La3Pd2Ge2 (Immm) was studied in r2SCAN+D3(BJ)+SOC, where its average DOS within approximately ±0.4 eV of the Fermi level equals 0.716 states/eV per atom.
The (100) facet of LaRuGe3 (I4mm) (t_film = 6.6 Å) was studied in r2SCAN+SOC (remark: doubtful: it includes the strain energy of another functional's geometry), where its surface energy γ equals 1.17 J/m^2.
ordered Rb0.6Li0.4I (Immm) was studied in HSE06, where its calculated lowest direct band-gap energy E_dir equals 4.445 eV.
The (110) facet of ZrNbO4 (I41md) (t_film = 9.6 Å) was studied in PBEsol, where its surface energy γ equals 0.97 J/m^2.
A neutral vacant Mo site (site 2 of 2) in NbMo2Se2Te4 (P3m1) (36-atom supercell, elemental reference states) was studied in PET-OMat-S (machine-learned potential) (remark: doubtful: it includes the strain energy of another functional's geometry), where its defect formation enthalpy ΔHf equals 2.97 eV.
The (110) facet of ZrTi3V2C6 (C2/m) (t_film = 8.7 Å) was studied in HSE06, where its calculated energy gap equals 0.00 eV.
Within optB88-vdW, Ca4MgAg (P4/mmm) is found to have an average DOS within approximately ±0.4 eV of the Fermi level of 0.920 states/eV per atom.
Hg2MnTcF12 (C2/m) was studied in rev-vdW-DF2 (remark: doubtful: the cell isn't fully relaxed), where its average volume per atom equals 13.7 Å³ per atom.